Calculated properties

We ran rev-vdW-DF2 on the reaction MoO2(acac)2* → MoO(acac)2* + O* on Mo(321) precovered with 5.4 CH3 per nm² (1.67 nm² cell, acac: acetylacetonate) (remark: this method missed its lab check on clean surfaces' barriers; the barrier may be far too high, as the path may not begin at the reactant's lowest pose; the layer rearranges into a higher form than its reference, and a lower one may exist; the search may have missed a lower arrangement of the layer; the clean surface was searched harder than the layer; it binds differently on the clean surface) and found that its transition-state energy relative to that on the clean surface, both referenced to the gas phase is 3.20 eV. When the reaction chd* → cyclo[CH2CHCHCHCHCH]* + H* on Ru(0001) precovered with 1.3 cod per nm² (1.59 nm² cell, chd: 1,3-cyclohexadiene, cod: 1,5-cyclooctadiene) is calculated with optB88-vdW//rev-vdW-DF2 (remark: the same calculation in rev-vdW-DF2 missed its lab check on clean surfaces' barriers; the clean surface's cell may differ in width), the transition-state energy relative to that on the clean surface, both referenced to the gas phase is 0.33 eV.